Calculated properties

crystal  space group  case  theory  remark  result
(100)-oriented silver nickelate surface  C2/m  15.6 Å slab  GGA-PBEsol  doubtful  work function φ 5.24 eV
Mn3Ni  P63/mmc  -  vdW-DF2  doubtful: it includes the strain energy of another functional's geometry  E_form 0.02 eV per atom